Computed values

* Zn2AuCu2 (C2/m): r2SCAN elastic constant C11 195 GPa, elastic constant C12 133 GPa, elastic constant C13 103 GPa, elastic constant C22 163 GPa, elastic constant C23 128 GPa, elastic constant C33 169 GPa
* Cr4InAgSe8 (F-43m): r2SCAN elastic constant C11 97.3 GPa, elastic constant C12 59.5 GPa, elastic constant C44 35.9 GPa
* C14H14Cu2I2N4 (P-1): r²SCAN+rVV10 elastic constant C45 -0.8 GPa, elastic constant C46 0.2 GPa, elastic constant C56 -1.2 GPa
* HgMgS2 (Cm): r2SCAN elastic constant C11 85.6 GPa, elastic constant C12 44.8 GPa, elastic constant C13 47.2 GPa, elastic constant C22 83.6 GPa, elastic constant C23 48.0 GPa, elastic constant C33 78.4 GPa
* MnHf2Si2 (C2/m): r2SCAN elastic constant C44 122 GPa, elastic constant C55 99.2 GPa, elastic constant C66 120 GPa, elastic constant C15 -2.6 GPa, elastic constant C25 0.3 GPa, elastic constant C35 4.3 GPa
* IrMg3La (P21/m): r2SCAN elastic constant C46 7.7 GPa
* Sc8La7CaO24 (Pm): r2SCAN elastic constant C46 -4.9 GPa
* Zn2Pd8Mn (C2/m): r2SCAN elastic constant C11 251 GPa, elastic constant C12 141 GPa, elastic constant C13 100 GPa, elastic constant C22 208 GPa, elastic constant C23 141 GPa, elastic constant C33 253 GPa
* NdOs4Sb12 (Im-3): r2SCAN elastic constant C11 223 GPa, elastic constant C12 53.5 GPa, elastic constant C44 47.8 GPa
* Fe5La2Si4 (Fmmm): r2SCAN elastic constant C11 180 GPa, elastic constant C12 58.6 GPa, elastic constant C13 91.3 GPa, elastic constant C22 138 GPa, elastic constant C23 77.2 GPa, elastic constant C33 155 GPa
* C6H4BrHgNO2 (C2/c): r²SCAN+rVV10 elastic constant C46 -2.0 GPa
* InRh5Sc4 (P4/mmm): r2SCAN elastic constant C11 248 GPa, elastic constant C12 114 GPa, elastic constant C13 102 GPa, elastic constant C33 264 GPa, elastic constant C44 63.1 GPa, elastic constant C66 70.8 GPa